Simulation summary

According to transition-state theory on ωB97M-V//r2SCAN+rVV10, 1-octanethiol adsorbed on OH-terminated amorphous SiO2 (4.1 OH nm⁻²) (surface cell area 2.90 nm²) (remark: not checked against measurements; one patch of a glass that a learned potential made; the slab has a lower form) has an Arrhenius activation energy Ea,des for desorption of the intact molecule, T = 250 °C of 0.93 eV, a 150 °C rate constant for desorption as the intact molecule, as log10(k/s⁻¹) of 7.3, a 250 °C rate constant for desorption as the intact molecule, as log10(k/s⁻¹) of 9.4, a 350 °C rate constant for desorption as the intact molecule, as log10(k/s⁻¹) of 10.9 and a 450 °C rate constant for desorption as the intact molecule, as log10(k/s⁻¹) of 11.9.
At the r2SCAN ΔSCF on r2SCAN+rVV10 geometries level, an N atom (in C6H18N3Zr; bonded to 2 C and Zr, and to Hf of the surface; one of 2 alike) of reacted Zr(NMe2)4 (split into C6H18N3Zr (on Hf and O) and C2H7N (with H from the slab, with no bond to the surface)) on OH-terminated m-HfO2(-111) (terminal OH: 2.3 nm⁻², bridging OH: 2.3 nm⁻²) (surface concentration Γ = 0.76 nm⁻²) (remark: its lab check passed, but had no case like this; other products may be lower) shows a N 1s binding energy (referenced to the vacuum level of the adsorbate-free surface, calibrated to one measured line) of 403.02 eV.
At the HSE06 ΔSCF on r2SCAN+rVV10 geometries level, an Al atom (in CH3AlCl; bonded to C and Cl, and to 3 N of the surface) of the adsorbed product of the step N-H* + AlMe2Cl → N-AlMeCl* + CH4 on NH2- and NH-covered beta-phase Si3N4(0001) (6.0 and 6.0 per nm², respectively) (surface concentration Γ = 0.67 nm⁻²) (remark: its lab check passed, but had no case like this; its calibration, in a metal, may not carry over; the product may have lower forms) shows an Al 2p3/2 binding energy (referenced to the vacuum level of the adsorbate-free surface, calibrated to one measured line) of 77.52 eV.
At the r2SCAN+rVV10 level, one CO2 molecule in amorphous phase of Si4O5N2 (single-cell bottleneck in a ring containing 6 silicon, 3 nitrogen and 3 oxygen atoms, center-to-nearest-atom distance 1.77 Å in the pristine glass, closest approach 2.40 Å between C and O) (remark: a learned potential made the glass; for the intact gas, which may also react with the glass) shows a hop distance over the barrier of 2.1 Å, a greatest start-to-end displacement of an atom of the glass matrix in the activated hop of 0.2 Å, an energy barrier for that single jump from its higher-energy side at coarser settings of 0.18 eV and a saddle-point energy of that single hop relative to its lower-energy endpoint (lower-precision settings) of 0.35 eV.
According to DD-PBE0 on HSE06 geometries, the V_Si-Sb_Si associate in diamond cubic Si in No. 227 (charge -2, spin 1/2, about D3d symmetry, nucleus: Si with 4 Si at 2.34 to 2.37 Å, 2.34 Å from the atom with the most spin, mean of 12 alike) (remark: probably depends on the cell's size; sensitive to the k-mesh; the isotropic part lacks core polarization) has a ²⁹Si isotropic hf coupling (Axx + Ayy + Azz)/3 of 3.84 MHz and a ²⁹Si anisotropic HFCC A_aniso (A∥ = A_iso + 2A_aniso) of 0.27 MHz.
According to r2SCAN+rVV10//rev-vdW-DF2, solid C12H28GeO4 (SMILES CC(C)[O][Ge]([O]C(C)C)([O]C(C)C)[O]C(C)C) (molecular crystal, space group I41/a, Z = 2 in the primitive cell) (remark: the same calculation in rev-vdW-DF2 missed its lab check on differences between like compounds) has a vibrationless sublimation energy Δ_subE at 0 K of 107.8 kJ/mol and a solid-to-gas enthalpy change at 298 K of 103.6 kJ/mol.
At the scalar-relativistic Hartree-Fock level, the isolated neutral Ge–Mo diatomic system (head-on approach along the lowest potential curve found, at the stated c.m. energy) (remark: not checked against measurements) shows a minimum approach distance at an energy of 1 eV of 2.130 Å, a minimum approach distance at an energy of 3 eV of 1.933 Å, a minimum approach distance at an energy of 10 eV of 1.660 Å, a minimum approach distance at an energy of 30 eV of 1.398 Å, a minimum approach distance at an energy of 100 eV of 1.109 Å and a minimum approach distance at an energy of 300 eV of 0.850 Å.
At the r2SCAN meta-GGA level, an O atom (bonded to 3 In; 3.78 Å from the defect) at interstitial H (charge +1; as a hydroxyl; nearest metals In at 2.6 Å, In at 2.6 Å, Ga at 2.8 Å, In at 2.8 Å and In at 3.2 Å) in amorphous In-Ga oxide (In:Ga = 3:1) (remark: not checked against measurements; a learned potential made the glass; includes a lasting rearrangement of the glass; without the cell's charged background, about 0.2 eV higher per unit of positive charge; with the core hole its sign may differ) shows an O 1s BE shift (initial state only) vs. mean O BE of the defect-free film of -0.10 eV and an O 1s binding energy shift without final-state effects, relative to the same atom in the absence of the defect of -0.05 eV.